Nb2 P1 Te2 (P63/mmc) was studied in r²SCAN+rVV10, where its magnetic moment equals 0.08 μB/atom.

Hg1 In1 Nb6 (Pm-3) was studied in r2SCAN, where its magnetic moment equals 0.00 μB/atom.

Cl2 Hf1 O1 Zr1 (P3m1) was studied in r²SCAN+rVV10, where its magnetic moment equals 0.00 μB/atom.

Within r²SCAN+rVV10, Cl9 Ge3 K1 Rb2 (P3c1) is found to have a magnetic moment of 0.00 μB/atom.

Cl1 H1 (Cmc21) was studied in r2SCAN, where its magnetic moment equals 0.00 μB/atom.

SrCaSi (P-62m) was studied in r2SCAN, where its magnetic moment equals 0.00 μB/atom.

Within r²SCAN+rVV10, BaH(BH4) (F-43m) is found to have a magnetic moment of 0.00 μB/atom.

Within r²SCAN+rVV10, ordered Na0.5Li1.5ZnCl4 (R-3m) is found to have a magnetic moment of 0.00 μB/atom.

(H3O)BF4 (R3) was studied in r²SCAN+rVV10, where its magnetic moment equals 0.00 μB/atom.

Within r²SCAN+rVV10, ordered Ba0.5Ca0.5F3 (P2/m) is found to have a magnetic moment of 0.00 μB/atom.

Ge2 S3 Zn1 (P3m1) was studied in r²SCAN+rVV10, where its magnetic moment equals 0.00 μB/atom.

Within r²SCAN+rVV10, Ca1 Sb2 Zn2 (P-3m1) is found to have a magnetic moment of 0.00 μB/atom.

Al1 F4 Na1 (P21/c) was studied in r2SCAN, where its magnetic moment equals 0.00 μB/atom.

Within r2SCAN, Ga1 Tc1 Zr1 (Imma) is found to have a magnetic moment of 0.00 μB/atom.

Cd2 Pd1 (Pnma) was studied in LDA, where its magnetic moment equals 0.00 μB/atom.

Within r²SCAN+rVV10, Bi1 I2 S2 Sb1 (P21/m) is found to have a magnetic moment of 0.00 μB/atom.

C1 Ru2 Si1 Y1 (Cmcm) was studied in PBEsol, where its magnetic moment equals 0.00 μB/atom.

Hf1 Ni1 Rh5 V1 (P4/mmm) was studied in r2SCAN, where its magnetic moment equals 0.00 μB/atom.

Within r2SCAN, Rb2SnF6 (P-3m1) is found to have a magnetic moment of 0.00 μB/atom.

Within r²SCAN+rVV10, Hg1 N1 Sc3 (Pm-3m) is found to have a magnetic moment of 0.00 μB/atom.

half-Heusler CuCdSb was studied in r2SCAN, where its magnetic moment equals 0.00 μB/atom.

Cu2 Li1 P2 Y1 (P-3m1) was studied in r2SCAN, where its magnetic moment equals 0.00 μB/atom.

Cu4 In1 Sn1 (F-43m) was studied in r2SCAN, where its magnetic moment equals 0.00 μB/atom.

Within r2SCAN, Sr2YCu3O7 (Pmmm) is found to have a magnetic moment of 0.00 μB/atom.

As1 In1 Te2 (R-3m) was studied in r²SCAN+rVV10, where its magnetic moment equals 0.00 μB/atom.

Within r2SCAN, CrTiN2 (R-3m) is found to have a magnetic moment of 0.51 μB/atom.

Ba1 O5 Ti2 (C2/m) was studied in r²SCAN+rVV10, where its magnetic moment equals 0.00 μB/atom.

Within r²SCAN+U, BaNiF5 (C2/m) is found to have a magnetic moment of 0.00 μB/atom.

Within r²SCAN+rVV10, Hg1 Kr3 (P63/mmc) is found to have a magnetic moment of 0.00 μB/atom.

Within r2SCAN, Li2TiCu (P4/nmm) is found to have a magnetic moment of 0.00 μB/atom.

Mo1 Na2 O6 Ti1 (R-3) was studied in HSE06, where its magnetic moment equals 0.00 μB/atom.

Within r²SCAN+rVV10, As1 Au1 Sn1 (P213) is found to have a magnetic moment of 0.00 μB/atom.